Simulation summary

transition-state theory on optB88-vdW//r2SCAN+rVV10 gives the reaction O-[C3H9Si]* + HfCp(NMe2)3 → O-Hf(C5H5)(NMe2)2* + [C3H9Si]NMe2 (HfCp(NMe2)3 = (cyclopentadienyl)tris(dimethylamido)hafnium) at a full inhibitor layer of (dimethylamino)trimethylsilane (bound by SiMe3(NMe2) + H* → SiC3H9* + C2H7N; 2.8 per nm²) on amorphous SiO2 with 4.1 OH/nm² (1.45 nm² supercell, gas pressure 10 Pa) (remark: not checked against measurements; an unconfirmed saddle; one patch of a glass that a learned potential made; the slab has a lower form; with estimated vibrations) a log10 of the rate constant of the reaction from the adsorbed state in s⁻¹ (250 °C) of -17.1.
DFT-r2SCAN predicts that an H atom (neighbours In at 1.72 Å (which has 4 O); nearest O at 2.66 and 2.71 Å) at interstitial H (charge -1; as H on metal; nearest metals In at 1.7 Å, Ga at 2.9 Å, In at 2.9 Å, Ga at 3.4 Å and Ga at 3.5 Å) in low-density amorphous structure of InGaZnO4 at 5.53 grams per cubic centimetre (remark: such values missed their lab check, which had only other elements; a learned potential made the glass; usually not the lowest form at this charge; includes a lasting rearrangement of the glass) has a quadrupole coupling C_Q of ²H of 0.062 MHz and a field-gradient asymmetry η of 0.02.
r2SCAN+rVV10 gives a surface Ru atom (bonded to O and 9 Ru, and to N of the adsorbate; 0.9 Å below the adsorbate-free surface's top heavy atom) beside intact adsorbed ZrCp(NMe2)3 on Ru(0001) surface with a 1/4 ML p(2×2) oxygen adlayer in hcp hollow sites (θ = 0.99 nm⁻²) a bond length Ru-O of 2.11 Å, a shortest bond length Ru-Ru of 2.55 Å, a longest bond length Ru-Ru of 2.93 Å and a bond length Ru-N (to the adsorbate) of 2.22 Å.